First-principles data

With HISS, we obtain for orthorhombic Ta5VSe4 in Cmmm, #65 (remark: doubtful: it includes the strain energy of another functional's geometry) an excess enthalpy over a mechanical mixture of I4/mmm Ta3Se2 and I4/mmm V3Se2 of -30.92 meV per atom.
Calculations on orthorhombic Ta3V3Se4 in Amm2, #38 with HISS (remark: doubtful: it includes the strain energy of another functional's geometry) yield an excess enthalpy over a mechanical mixture of I4/mmm Ta3Se2 and I4/mmm V3Se2 of 2.708 meV per atom.